Simulation summary

| formula | system | method | remark | result |
|---|---|---|---|---|
| Rh on Mo's site in free-standing monolayer 2H-MoSe2 | - | DFT-HSE06 | the spin is unsure; such sites, shapes and spins missed their lab check | net spin magnetic moment (q = +1) 0.0 μB |
| Si dangling bond with two C back-bonds and one N back-bond near the nitridated SiO2/4H-SiC(11-20) interface | depth 0.7 Å in 4H-SiC, interface 1 | DFT-HSE06 | one site in one model | net spin polarization N↑ − N↓ in charge state -1 0.00 μB; nearest-neighbor distance of the Si atom, to N, charge state -1 1.881 angstrom; partial charge of the silicon atom from intrinsic atomic orbitals, charge state -1 0.37 e |
| oxygen vacancy with 2 incorporated hydrogen atoms near the interface of amorphous HfO2 on amorphous In3GaZn2O8 | in the amorphous In3GaZn2O8, 6.4 Å away from interface 1 | DFT-HSE06 | one site in one model | net spin polarization N↑ − N↓ in charge state +2 0.00 μB |
| Re_Zr in free-standing monolayer 1T-ZrS2 | - | DFT-HSE06 | such sites, shapes and spins missed their lab check | net spin magnetic moment (q = +2) 1 μB; nearest-neighbour Re–S distance in charge state +2 2.15 angstrom; Q_B(Re) at q = +2 1.52 e; net spin magnetic moment (q = +1) 2 μB; net spin magnetic moment (q = 0) 3 μB; nearest-neighbour Re–S distance in charge state 0 2.45 angstrom |
| one H2 molecule on free-standing monolayer h-BN with a single B vacancy | at the equilibrium physisorption geometry | HSE06-D3(BJ) on r²SCAN+rVV10 geometries | the molecule can also react with the sheet | total spin moment M_s 1 μB; size of the largest atomic moment that opposes the main one (in its PAW sphere) 0.57 μB; size of the largest atomic moment (in its PAW sphere) 0.62 μB; computed E_LUMO − E_HOMO at Γ (71 sheet atoms per periodic cell) 2.17 eV |
| dangling bond on a Ga atom back-bonded to two As and one O, near the interface between Al2O3 and GaAs(001) terminated by Ga | in the GaAs layer, 0.5 Å from its lower cation-terminated (001) boundary with Al2O3 (interface 2) | DFT-HSE06 | one site in one model | net spin polarization N↑ − N↓ in charge state -1 0.00 μB; nearest-neighbor distance of the Ga atom, to O, charge state -1 2.077 angstrom; partial charge of the gallium atom from intrinsic atomic orbitals, charge state -1 0.08 e |
| vacancy on an outer site of S in free-standing monolayer TiS3 | - | DFT-HSE06 | such sites, shapes and spins missed their lab check | net spin magnetic moment (q = 0) 0.0 μB |
| interstitial H near the interfaces of the HfO2/SiO2 stack on Si(110) | 1.7 Å into the amorphous SiO2 from interface 4, the lower (110) face of Si against SiO2, bonded to 1 O at charge +1, bonded to 2 Hf at charge -1 | DFT-HSE06 | one site in one model | net spin polarization N↑ − N↓ in charge state +1 0.00 μB; nearest-neighbor distance of the H atom, to O, charge state +1 0.984 angstrom; partial charge of the hydrogen atom from intrinsic atomic orbitals, charge state +1 0.43 e |
| interstitial H near the interface of HfO2/SiO2 on Si0.75Ge0.25(001) strained to Si | 6.6 Å into the Si0.75Ge0.25 from interface 4, the lower (001) face of Si0.75Ge0.25 against SiO2, bonded to 2 Si at charge +1, bonded to 1 Si at charge -1 | DFT-HSE06 | one site in one model | net spin polarization N↑ − N↓ in charge state 0 1 μB; nearest-neighbor distance of the H atom, to Si, charge state 0 1.623 angstrom; partial charge of the hydrogen atom from intrinsic atomic orbitals, charge state 0 -0.11 e; largest atomic Hirshfeld spin population, on Si, charge state 0 0.22 μB |
| H_i point defect near the interface of a-HfO2 on a-InGaZn4O7 | host a-HfO2, depth from interface 1: 1.1 Å, bonded neighbors: 1 O at q = +1, 1 Hf and 1 Zn at q = -1 | DFT-HSE06 | one site in one model; its depth differs with its charge | net spin polarization N↑ − N↓ in charge state -1 0.00 μB; nearest-neighbor distance of the H atom, to Zn, charge state -1 1.642 angstrom; partial charge of the hydrogen atom from intrinsic atomic orbitals, charge state -1 -0.45 e |
| an O vacancy near the interface of amorphous Al2O3 on amorphous InGaZnO4 | 5.1 Å into the amorphous Al2O3 from interface 1, at a site bonded to 4 Al | DFT-HSE06 | one site in one model | net spin polarization N↑ − N↓ in charge state +2 0.00 μB; d_min(Al–Al) across the vacancy, q = +2 3.10 angstrom |
| near-interfacial V_O in an amorphous Al2O3/InGa3Zn2O8 bilayer, both layers amorphous | within a-Al2O3, 4.0 Å beyond interface 2, first shell of 3 Al | DFT-HSE06 | one site in one model | net spin polarization N↑ − N↓ in charge state +1 1 μB; d_min(Al–Al) across the vacancy, q = +1 3.02 angstrom; largest atomic Hirshfeld spin population, on Al, charge state +1 0.33 μB |
| O vacancy with 2 neighboring O replaced by 2 N, near the a-HfO2/a-In2O3 interface | in the amorphous In2O3, 2.4 Å away from interface 1 | DFT-HSE06 | one site in one model | net spin polarization N↑ − N↓ in charge state +4 2 μB; largest atomic Hirshfeld spin population, on N, charge state +4 0.96 μB |
| interstitial ruthenium impurity in amorphous hydrogenated silicon-rich nitride (SiN:H, 13% H) | q = 0 e, averaged over the simulation cells | DFT-r2SCAN | the glass is a bond-switching model | M_tot (initial state of migration) 0 μB; NN distance of Ru (initial state, IS, of the migration path) 1.64 angstrom; elastic strain energy of the glass network at the start of migration 4.41 eV |
| missing silicon atom near the interface of pseudomorphic Si0.5Ge0.5 on Si(001) | Δz = 2.0 Å into Si from interface 1, site with coordination 4 (all Si) | DFT-HSE06 | one site in one model | net spin polarization N↑ − N↓ in charge state 0 0.00 μB; d_min(Si–Si) across the vacancy, q = 0 2.97 angstrom |
| a Si dangling bond (backed by two Si and one O) with Sb in place of the Si near the interface of HfO2 on Si(001) | 0.5 Å into the Si from interface 1, the upper (001) face of Si against HfO2 | DFT-HSE06 | one site in one model | net spin polarization N↑ − N↓ in charge state -1 1 μB; nearest-neighbor distance of the Sb atom, to Si, charge state -1 2.553 angstrom; partial charge of the antimony atom from intrinsic atomic orbitals, charge state -1 0.13 e; largest atomic Hirshfeld spin population, on Sb, charge state -1 0.66 μB |